Calculated properties

monoclinic Cr7Ba24TeO48 (Cm) was studied in r2SCAN, where its modulus of rigidity (G) equals 15 GPa and its elastic modulus equals 41 GPa.

Li3FeN2 (Ibam) was studied in r2SCAN, where its modulus of rigidity (G) equals 76 GPa and its elastic modulus equals 179 GPa.